Compound; System; Method; Remark; Cu 2p binding energy minus that of interstitial copper in charge state +1 [eV]; Initial-state contribution to the Cu 2p core-level shift relative to interstitial Cu in charge state +1 [eV]; Final-state relaxation contribution to the Cu 2p BE shift (reference: Cu interstitial at charge +1) [eV]
low quartz (silica); Cu-Ga pair (Cu(i)–Ga(Si)), charge 0, atom: Cu with 4 O at 1.98 to 2.41 Å, part of the defect; r²SCAN ΔSCF; such values missed their lab check, which had only other elements; -1.59; -1.64; 0.05